DFT results

Sn2RhLa6(10-10) surface (#189), film 14.7 angstroms in thickness by hybrid DFT (HSE06) → density of states within about 0.2 eV of the Fermi energy 0.827 states/eV per atom
CoSe2, (100) film, about 9 Å thick, with S for the outermost Se by DFT (r2SCAN) → density of states within about 0.2 eV of the Fermi energy 0.705 states/eV per atom
Ag4Au3Mg2 (#12) by DFT (r2SCAN) → density of states within about 0.2 eV of the Fermi energy 0.231 states/eV per atom
NiZrGe(001) surface (#62), film 3.6 angstroms in thickness by hybrid DFT (HSE06) → density of states within about 0.2 eV of the Fermi energy 0.595 states/eV per atom